Calculated properties

Crystal & Symmetry & Method & Remark & net spin moment [Bohr magnetons per atom] \\
\hline
Mg8ZnSe9 & P3m1 & r2SCAN+rVV10 & - & 0.00 \\
CuMg30MnO32 & P4/mmm & r2SCAN+U & the magnetic order is undecided & 0.06 \\
Ac3AlO6 & P21/c & r2SCAN & - & 0.00 \\
Zr8Os13Si3 & P-3m1 & r2SCAN & the magnetic order is undecided & 0.14 \\
LiZr2O2 & R-3m & r2SCAN & - & 0.00 \\
OsCl3 & P63/mcm & r2SCAN+D3 & the magnetic order is undecided & 0.05 \\
LuMg2 & Cmcm & r2SCAN & the magnetic order is undecided & 0.10 \\
Sr8Sn2Se3S & C2/m & r2SCAN & - & 0.00 \\